DFT results

crystal, symmetry, case, theory, density of states within about 0.2 eV of the Fermi level [states/eV per atom]
A15 V3Pt, Pm-3n, at 6 GPa, PBEsol, 1.382